## monoclinic Ga2O3, interstitial O adjacent to a substitutional Si impurity at the Ga site, charge +1, Ga position with CN 4 and d(Ga–O) = 1.84–1.87 Å, plus O position with CN 3 and d(O–Ga) = 1.84–1.94 Å
r²SCAN results
remark: such values missed their lab check, which had only other elements
initial-state ΔEB(Ga 2p), defective minus perfect crystal, for a single atom 3.0 Å from the defect centre (lower signed value of 2 site types there): 0.47 eV
Ga 2p BE(defective) − BE(pristine), initial state only, 2-atom mean for the higher-valued of 2 kinds of site at 3.0 Å from the defect centre: 0.60 eV
initial-state EB(defective) − EB(pristine) for Ga 2p, averaged over 2 atoms 3.2 Å from the defect center: 0.32 eV
initial-state EB(defective) − EB(pristine) for Ga 2p, averaged over 2 atoms 3.7 Å from the defect center: 0.27 eV
defect-induced change in the 2p binding energy of one gallium atom 3.9 Å from the center of the defect (initial-state model, relative to the perfect crystal): 0.51 eV

## InGaZnO4 in P2/m, Hf on In's site next to interstitial O, Ga and Zn ordered in rows, charge +1, on the In site with 6 O at 2.17 to 2.23 Å and the O site with 1 Ga at 1.94 Å and 3 In at 2.21 to 2.23 Å
r²SCAN results
remark: such values missed their lab check, which had only other elements
defect-induced change in the 2p binding energy of one gallium atom 3.0 Å from the center of the defect (initial-state model, relative to the perfect crystal): 0.25 eV
initial-state EB(defective) − EB(pristine) for In 3d, averaged over 2 atoms 3.1 Å from the defect center: 0.18 eV
defect-induced change in the 2p binding energy of one zinc atom 3.2 Å from the center of the defect (initial-state model, relative to the perfect crystal): 0.25 eV
initial-state EB(defective) − EB(pristine) for Zn 2p, averaged over 2 atoms 3.9 Å from the defect center: 0.40 eV
defect-induced change in the 2p binding energy of one gallium atom 6.3 Å from the center of the defect (initial-state model, relative to the perfect crystal): 0.55 eV

## cubic GaAs, As-on-Ga antisite, in the q = +2 charge state
r²SCAN results
remark: such values missed their lab check, which had only other elements; one k-point can split like atoms by about 0.3 eV
initial-state EB(defective) − EB(pristine) for Ga 2p, averaged over 9 atoms 4.0 Å from the defect center: 0.53 eV
initial-state EB(defective) − EB(pristine) for Ga 2p, averaged over 3 atoms 4.1 Å from the defect center: 0.53 eV

## wurtzite GaN in P63mc, In on Ga's site next to a vacancy of N, charge +1
r²SCAN results
remark: such values missed their lab check, which had only other elements
initial-state EB(defective) − EB(pristine) for Ga 2p, averaged over 2 atoms 2.4 Å from the defect center: 1.09 eV
defect-induced change in the 2p binding energy of one gallium atom 2.5 Å from the center of the defect (initial-state model, relative to the perfect crystal): 1.15 eV
defect-induced change in the 2p binding energy of one gallium atom 3.1 Å from the center of the defect (initial-state model, relative to the perfect crystal): 0.32 eV